Calculated properties

## RbHS (rubidium hydrosulfide) (P21/m, No. 11), same cell size and shape as CsHS
r²SCAN results
lowest optical phonon at the zone centre (negative if imaginary): 39.54 cm⁻¹
mean electronic relative permittivity: 2.457
long-wavelength refractive index (mean over directions): 1.567